DFT results

formula  observed  method  G (polycrystalline average) [GPa]  isotropic modulus of elasticity E [GPa]  orientation-averaged Poisson's ratio  elastic stiffness c11 [GPa]  elastic stiffness c12 [GPa]  elastic stiffness c13 [GPa]
L12 Zr$_{3}$Al  Young's modulus 135 GPa (L1_2)  revPBE+D3  63.5  159  0.255  162  82.1  82.1